First-principles data

formula  space group  system  theory  remark  result  experiment
AsPV<sub>2</sub>O<sub>8</sub>  No. 38  -  DFT-PBE  -  enthalpy of formation -1.85 eV/atom  -
nickel monoaluminide (NiAl)  No. 59  -  DFT (r2SCAN)  -  theoretical VBM–CBM gap 0.00 eV  NiAl (CsCl structure, Pm-3m): band gap 0 eV (metallic, no gap)
hafnium oxide (HfO<sub>2</sub>)  -  film, in (100) orientation,, around 8 Å in thickness  optB88-vdW  -  theoretical VBM–CBM gap 4.13 eV  -
Li<sub>4</sub>Sr  No. 194  -  vdW-DF  -  DOS within ~0.4 eV of E<sub>F</sub> 0.618 states/eV per atom  -
HfTi3AuZn  Cm  -  WC  doubtful: it includes the strain energy of another functional's geometry  mixing energy relative to Hf<sub>4</sub>AuZn and Ti<sub>4</sub>AuZn in the C2/m structure 16.73 meV per atom  -
PdPtTe<sub>2</sub>  No. 160  neutral native Pd interstitial (Pd<sub>i</sub>), periodic cell with 28 atoms  rev-vdW-DF2  -  DOS within ~0.4 eV of E<sub>F</sub> 0.483 states/eV per atom  -
NaLi<sub>2</sub>Rh<sub>3</sub>O<sub>6</sub>  No. 12  -  DFT-PBE  -  mean electronic dielectric constant ε<sub>∞</sub> 7.129; polarization-averaged long-wavelength refractive index 2.670  -
B2 CoAl  Pm-3m  (110) surface, 4.0 Å film  WC  -  DOS within ~0.2 eV of E<sub>F</sub> 1.380 states/eV per atom  -
NbTaS<sub>3</sub>Se  No. 6  -  PBE+D3(BJ)  -  enthalpy of formation -1.08 eV/atom  -
CoNiSi<sub>4</sub>(11-20) surface  No. 166  7.5 Å thick  WC  doubtful: it includes the strain energy of another functional's geometry  E<sub>surf</sub> 1.70 J/m2  -
Pt<sub>2</sub>Ga<sub>3</sub>  No. 164  -  DFT-PBEsol  -  enthalpy of formation -0.63 eV/atom  -
SnPtSe<sub>4</sub>  No. 10  Bi atom occupying a Se lattice site (Bi<sub>Se</sub>) (next to 1 Pt and 2 Sn), 1/16 substitution  PET-OMat-S (machine-learned potential)  doubtful: it includes the strain energy of another functional's geometry  energy of substitution 1.01 eV  -
NbMoSe<sub>4</sub>  No. 187  As atom occupying a Se lattice site (As<sub>Se</sub>) (next to 3 Nb), 25% As-doped  PBE+D3(BJ)  -  lattice constant a 3.311 Å; average of the 3 shortest interatomic distances from the doping site 2.644 Å; ΔV/V (per-atom volumes) -3.245 %  -
CrCdSTe(11-20) surface  No. 156  3.8 Å thick  DFT-PBEsol  -  E<sub>surf</sub> 0.23 J/m2  -
MnFe<sub>3</sub>Co<sub>4</sub>B<sub>4</sub>  No. 38  -  PET-OMat-S (machine-learned potential)  -  enthalpy of formation -0.28 eV/atom  -
ScAlBr4Cl2  P-1  -  PW91  doubtful  m<sub>e</sub>* 1.40 m_e  -
hcp ruthenium(0001) surface  No. 194  12.9 Å thick  DFT-PBE  -  E<sub>surf</sub> 2.64 J/m2  -
CuGaOS(11-20) surface  No. 156  5.2 Å thick  PBEsol+D3(BJ)  doubtful  work function φ 4.89 eV  -
TiBrCl(100) surface  No. 129  9.2 Å thick  DFT-PBE  doubtful: the reference from which the result counts may be unsound  E<sub>surf</sub> 0.09 J/m2  -
Sn<sub>3</sub>PbO<sub>4</sub>  No. 107  -  SevenNet-l3i5+D3(BJ) (machine-learned potential)  -  enthalpy of formation -1.33 eV/atom  -
In<sub>3</sub>Al<sub>3</sub>SbP<sub>2</sub>As<sub>3</sub>(10-10) surface  No. 157  12.4 Å thick  DFT-PBEsol  -  E<sub>surf</sub> 0.59 J/m2  -
Ti<sub>3</sub>Co<sub>3</sub>Ge<sub>2</sub>Si  No. 143  neutral Ge monovacancy (V<sub>Ge</sub>) (next to 3 Co and 6 Ti), periodic cell with 27 atoms  rev-vdW-DF2  -  DOS within ~0.4 eV of E<sub>F</sub> 0.703 states/eV per atom  -
Y<sub>3</sub>ScCu<sub>4</sub>  No. 229  -  DFT-PBEsol  -  compression modulus 82 GPa  -
In<sub>2</sub>SeS  No. 6  isolated sheet, 2 ML  HSE06@PBE  -  theoretical lowest direct bandgap 1.954 eV  -